{"formula": "Se2SnZn", "sg": "#186", "xc": "r2SCAN", "hole effective mass m_h* harmonically averaged over directions [mₑ]": 0.399}
{"formula": "O6Sc2Zn3", "sg": "#160", "xc": "r2SCAN", "hole effective mass m_h* harmonically averaged over directions [mₑ]": 1.152}